Computed values

Q: What does PBEsol give for In$_{2}$SeS (space group Pmn2$_{1}$, No. 31)?
A: The hole effective mass (harmonic mean over directions) is 0.293 m_0, the isotropic shear modulus μ (Hill approximation) is 19.68 GPa, the E$_{VRH}$ is 49.09 GPa, the isotropic Poisson ratio (VRH) is 0.247 and the polycrystalline longitudinal elastic wave velocity v$_{l}$ is 3.180 km s⁻¹.

Q: What does PBE give for cubic K$_{2}$SnBr$_{6}$ (space group Fm$\bar{3}$m, No. 225) (at 2 GPa) (remark: doubtful)?
A: The hole effective mass (harmonic mean over directions) is 1.038 m_0.